Crystal & Space group & Theory & Result \\
\hline
SrGeS$_3$ & #12 & r2SCAN+rVV10 shifted to the HSE06 gap & refractive index at 589 nm at 25° to the c axis 2.27; b-axis refractive index at 589 nm 2.43; 589 nm refractive index along an indicatrix axis inclined at 27° to a 2.48 \\
ScTiMo$_2$C$_3$ & #8 & r2SCAN & real part of the dielectric function at 633 nm 3.5; ε″(633 nm) 19 \\
Hf$_2$Ta$_2$Al$_3$ & #191 & r2SCAN & formation energy per atom -0.4 eV/atom \\
CrP$_2$O$_7$ & #2 & r2SCAN+U & shortest P–O distance 1.48 Å; shortest O–O bond length 1.49 Å; shortest Cr–O distance 1.91 Å \\
C$_{17}$H$_{10}$N$_2$O$_4$ & #2 & r2SCAN+rVV10 & per-atom electron population of the occupied N(2p) states 3.5; DOS-weighted average of E − E$_{VBM}$ over occupied N 2p states -5.12 eV \\
LaMg2Ni3 & P6/mmm & r2SCAN & absorption cross section per unit volume of a small sphere in water from 400 to 700 nm 17 μm²/μm³; absorption cross section per unit volume of a small sphere in water from 700 to 1350 nm 6.6 μm²/μm³ \\
Cu$_6$AlSi & #25 & r2SCAN & plasma frequency ω$_p$ 7.09 eV; RMS Fermi velocity 9.03 ×10⁵ m/s; ρ$_0$ × λ 9.32 ×10⁻¹⁶ Ω m²; plasma frequency along the direction where it is lowest 6.35 eV; ω$_p$,max 8.23 eV; ρλ product along the best axis 7.40 ×10⁻¹⁶ Ω m² \\
CaIn2Bi & I-4m2 & r2SCAN+rVV10 & abs(C$_Q$) for Bi 111 MHz; highest nuclear quadrupole resonance frequency of bismuth 18.6 MHz \\